DFT results

We ran r2SCAN+rVV10 on a vacuum-separated ZrO2 (-111) slab containing 6 cation layers and constructed from the monoclinic structure (space group P21/c) (bare, 1 Y_Zr + 1 H_i per 44 Å² cell, dopants in the surface cation layer) (remark: this method missed its lab check) and found that its E_seg(Y) relative to the slab's central layers (negative means segregation is preferred) is -1.591 eV per Y.